monoclinic dicopper tin trisulfide, bismuth replacing sulfur (Bi_S) (site 3 of 3), 1 in 18 / DFT-HSE06 / calculated ε(lowest unoccupied) − ε(highest occupied): 0.000 eV
laitakarite (Bi₄Se₃) / HISS / calculated ε(lowest unoccupied) − ε(highest occupied): 0.000 eV
CuIrS₂ in P2₁/m, monoclinic, titanium replacing iridium (Ti_Ir), 1 in 8 / DFT-HSE06 / calculated ε(lowest unoccupied) − ε(highest occupied): 1.534 eV / total spin moment per cell: 1 μB / maximum spin magnetic moment on a single atom: 0.875 μB
Ge₂O₈TaY in I4̄m2, tetragonal, neutral missing germanium atom (v_Ge) (site 1 of 2), 36-atom cell / DFT-HSE06 / calculated ε(lowest unoccupied) − ε(highest occupied): 2.563 eV / total spin moment per cell: 4 μB / maximum spin magnetic moment on a single atom: 0.716 μB
Cu2ZnSnS4 in I-4, Rh substituting for Sn, 1 in 4 / DFT-HSE06 / calculated ε(lowest unoccupied) − ε(highest occupied): 0.000 eV
Hg₃Se₄Zn in I4̄2m, tetragonal, neutral missing mercury atom (v_Hg) (site 2 of 2), 32-atom cell / r²SCAN+SOC / calculated ε(lowest unoccupied) − ε(highest occupied): 0.000 eV
silver aluminum sulfide in P3m1, trigonal, antimony replacing silver (Sb_Ag), 1 in 9 / DD-r²SCANH / calculated ε(lowest unoccupied) − ε(highest occupied): 1.030 eV / total spin moment per cell: 2 μB / maximum spin magnetic moment on a single atom: 0.429 μB
Nb₃Ni₅Sb₅ in P1, triclinic, manganese replacing niobium (Mn_Nb) (site 1 of 2), 1 in 6 / HSE03 (remark: doubtful: the moment doesn't fit the electron count, so bands are partly filled on this k-mesh) / calculated ε(lowest unoccupied) − ε(highest occupied): 0.000 eV / total spin moment per cell: 3.5 μB / maximum spin magnetic moment on a single atom: 4.186 μB
Al₂AsIn₂Sb₃ in Pm, monoclinic, cadmium replacing indium (Cd_In) (next to 4 Sb), 1 in 8 / DFT-HSE06 / calculated ε(lowest unoccupied) − ε(highest occupied): 0.000 eV
SbTe in P3̄m1, trigonal / HSE06+D3(BJ) / calculated ε(lowest unoccupied) − ε(highest occupied): 0.018 eV
θ-alumina, rhenium replacing aluminum (Re_Al) (4-fold site), 1 in 12 / r²SCAN+D3(BJ)-ATM / calculated ε(lowest unoccupied) − ε(highest occupied): 1.782 eV
MgO₄SnZn in Cm, monoclinic, neutral missing tin atom (v_Sn) (6-fold site), 28-atom cell / r²SCAN50 / calculated ε(lowest unoccupied) − ε(highest occupied): 3.311 eV / total spin moment per cell: 4 μB / maximum spin magnetic moment on a single atom: 0.863 μB